First-principles data

1. CuOHF (P2_1/c, #14): HSE06 theoretical VBM–CBM gap 3.8 eV
2. LiAsTeS (Pmc21): r²SCAN+D4 theoretical direct gap Eg^dir 0.17 eV
3. Ni5YGe3 (Cmcm, #63): r²SCAN formation enthalpy -0.5 eV/atom
4. Gd6SnSb (Fm-3m): r²SCAN density 8.46 g/cm³, energy above the convex hull of competing phases 60 meV atom⁻¹, cohesive energy 4.33 eV/atom, density of states at the Fermi level 0.85 per eV per atom
5. CrBeF6 (C2, #5): r²SCAN+U formation enthalpy -2.9 eV/atom
6. Co2BaO4 (Ima2, #46), transition: Néel: r²SCAN+U fit to orders, mean field mean-field T_N from exchange constants fitted to magnetic orderings 1047 K
7. matlockite-type BaHCl: PBE density 4.07 g/cm³, energy above the convex hull of competing phases -29 meV atom⁻¹, cohesive energy 3.48 eV/atom; vs lab value: density 4.08 g/cm³ (PbClF type, 298 K)
8. MoBe2ZnN4 (Pc, #7): DD-r²SCANH with spin-orbit coupling energy by which the lowest direct gap exceeds the band gap with the DD-r2SCANH functional 0.02 eV
9. CrSbO4 (I4_1md, #109), start: r²SCAN: DFT (r²SCAN) r²SCAN bandgap before the G₀W₀ correction 1.14 eV
10. L21 GaVNi2: r²SCAN density 8.36 g/cm³, energy above the convex hull of competing phases 14 meV atom⁻¹, cohesive energy 4.51 eV/atom, density of states at the Fermi level 0.71 per eV per atom
11. V2NbO6 (P4_2/mnm, #136), transition: Curie: PBE force theorem Curie–Weiss temperature from the magnetic force theorem 511 K, spin-wave bandwidth (magnetic force theorem) 275 meV, force-theorem spin wave stiffness coefficient 554 meV Å²
12. RbTlFe2O4 (R-3): r²SCAN+U formation enthalpy -1.6 eV/atom